Simulation summary

amorphous InGaZnO4 (cooled at 270 K/ps), O atom (bonded to 1 In, 2 Ga and 1 Zn; to 1 In and 2 Ga without the defect; 3.91 Å from the defect) at an O vacancy holding one H (charge -1; as H on metal; the missing O was bonded to 1 In and 3 Zn; nearest metals In at 1.6 Å, In at 1.8 Å, Zn at 2.0 Å, Zn at 3.6 Å and In at 3.9 Å)
functional: r²SCAN
remark: such values missed their lab check; a learned potential made the glass; metals trap two of the electrons, and in HSE06 such forms are almost never as stable as charge +1; includes a lasting rearrangement of the glass
¹⁷O quadrupole coupling C_Q (eQV_zz/h): 3.24 MHz
electric-field-gradient (EFG) asymmetry η: 0.56

amorphous Ga2O3 (a-Ga2O3), O atom (bonded to 3 Ga at 1.84 to 1.92 Å) (the highest in coupling of 3 such), defect-free, quenched sample 4
functional: LAK on r2SCAN geometries
remark: such values missed their lab check; a learned potential made the glass
¹⁷O quadrupole coupling C_Q (eQV_zz/h): 5.77 MHz

amorphous In-Ga-Zn-O (In:Ga:Zn = 5:1:3), O atom (bonded to 4 In; to 3 In without the defect; 3.96 Å from the defect) at an O vacancy (charge +2; the missing O was bonded to 2 In and 1 Zn; nearest metals Zn at 2.2 Å, In at 2.3 Å, In at 2.7 Å, Zn at 3.2 Å and In at 3.3 Å)
functional: HSE06 on r2SCAN geometries
remark: such values missed their lab check; a learned potential made the glass
¹⁷O quadrupole coupling C_Q (eQV_zz/h): 2.02 MHz

amorphous In-Ga-Zn-O (In:Ga:Zn = 3:1:2), O atom (neighbours Ga at 1.88 Å (which has 5 O), Zn at 2.08 Å (5 O), In at 2.09 Å (5 O), Zn at 2.19 Å (5 O); 3.2 Å from the defect) at an O vacancy holding one H (charge +1; as H on metal; the missing O was bonded to 3 In; nearest metals In at 2.1 Å, In at 2.2 Å, In at 2.6 Å, Zn at 3.3 Å and Zn at 3.5 Å)
functional: LAK on r2SCAN geometries
remark: such values missed their lab check; a learned potential made the glass
¹⁷O quadrupole coupling C_Q (eQV_zz/h): 3.33 MHz
electric-field-gradient (EFG) asymmetry η: 0.78

amorphous In-Ga-Zn-O (In:Ga:Zn = 2:1:1), O atom (bonded to 3 In and 1 Ga; 2.88 Å from the defect) at an O vacancy (charge 0; the missing O was bonded to 3 In and 1 Zn; nearest metals In at 1.8 Å, In at 2.0 Å, Zn at 2.1 Å, In at 2.6 Å and Ga at 3.3 Å)
functional: HSE06 on r2SCAN geometries
remark: such values missed their lab check; a learned potential made the glass
¹⁷O quadrupole coupling C_Q (eQV_zz/h): 3.78 MHz

amorphous In-Ga-Zn-O (In:Ga:Zn = 1:3:6), O atom (bonded to 1 In, 1 Ga and 2 Zn; 2.45 Å from the defect) at an O vacancy holding one H (charge +1; as H on metal; the missing O was bonded to 2 Ga and 2 Zn; nearest metals Ga at 1.8 Å, Ga at 2.3 Å, Zn at 2.3 Å, Zn at 2.5 Å and Zn at 3.2 Å)
functional: HSE06 on r2SCAN geometries
remark: such values missed their lab check; a learned potential made the glass
¹⁷O quadrupole coupling C_Q (eQV_zz/h): 3.88 MHz

a-InZnO (In:Zn = 1:3), O atom (bonded to 1 In and 3 Zn; 3.69 Å from the defect) at interstitial H (charge +1; as a hydroxyl; nearest metals Zn at 2.4 Å, Zn at 2.4 Å, Zn at 2.4 Å, In at 2.5 Å and In at 2.7 Å)
functional: HSE06 on r2SCAN geometries
remark: such values missed their lab check; a learned potential made the glass
¹⁷O quadrupole coupling C_Q (eQV_zz/h): 3.63 MHz

amorphous In2O3 (a-In2O3), O atom (bonded to 3 In; 3.08 Å from the defect) (the lower in coupling of 2 such) at an O vacancy holding one H (charge -1; as H on metal; the missing O was bonded to 3 In; nearest metals In at 2.1 Å, In at 2.4 Å, In at 2.5 Å, In at 3.2 Å and In at 3.6 Å)
functional: HSE06 on r2SCAN geometries
remark: such values missed their lab check; a learned potential made the glass; it may ionize in a larger cell; metals trap two of the electrons, and in HSE06 such forms are almost never as stable as charge +1; includes a lasting rearrangement of the glass
¹⁷O quadrupole coupling C_Q (eQV_zz/h): 3.75 MHz

a-GaZnO (Ga:Zn = 1:2), O atom (bonded to 1 Ga and 2 Zn at 1.86 to 2.00 Å), defect-free, quenched sample 2
functional: LAK on r2SCAN geometries
remark: such values missed their lab check; a learned potential made the glass; the sign means little, as η is near 1
¹⁷O quadrupole coupling C_Q (eQV_zz/h): 4.25 MHz

a-InZnO (In:Zn = 5:1), O atom (bonded to 2 In and 2 Zn at 1.94 to 2.19 Å), defect-free, quenched sample 1
functional: LAK on r2SCAN geometries
remark: such values missed their lab check; a learned potential made the glass
¹⁷O quadrupole coupling C_Q (eQV_zz/h): -1.49 MHz

amorphous In-Ga-Zn-O (In:Ga:Zn = 10:1:1), O atom (of a hydroxyl; neighbours In at 2.08 Å (which has 5 O), In at 2.21 Å (6 O); H at 0.983 Å; 0.98 Å from the defect) at interstitial H (charge -1; as a hydroxyl; nearest metals In at 2.5 Å, In at 2.8 Å, In at 2.8 Å, Ga at 2.8 Å and Zn at 2.9 Å)
functional: HSE06 on r2SCAN geometries
remark: such values missed their lab check; a learned potential made the glass; it may ionize in a larger cell; metals trap two of the electrons, and in HSE06 such forms are almost never as stable as charge +1; includes a lasting rearrangement of the glass; the sign means little, as η is near 1
¹⁷O quadrupole coupling C_Q (eQV_zz/h): 5.93 MHz
electric-field-gradient (EFG) asymmetry η: 0.99

a-InZnO (In:Zn = 1:5), O atom (bonded to 1 In and 3 Zn; 3.43 Å from the defect) at interstitial H (charge +1; as a hydroxyl; nearest metals Zn at 2.5 Å, Zn at 2.5 Å, Zn at 2.5 Å, Zn at 2.6 Å and Zn at 2.7 Å)
functional: LAK on r2SCAN geometries
remark: such values missed their lab check; a learned potential made the glass; the sign means little, as η is near 1
¹⁷O quadrupole coupling C_Q (eQV_zz/h): 0.91 MHz